Computed values

bare W(110), HfCl4 adsorbed on a full inhibitor layer of isopropanol (bound by iPrOH → C3H7O* + ½ H2; 4.0 per nm²), 1.48 nm² cell | r2SCAN+rVV10 (remark: it binds more strongly between the inhibitors) | nearest-neighbor distance from the molecule's Hf to inhibitor H 3.06 angstrom | vertical position of the precursor's Hf atom relative to the topmost non-hydrogen atom of the unperturbed layer, positive above 3.4 angstrom | net molecular charge in the adsorbed state (Bader partitioning) -0.05 e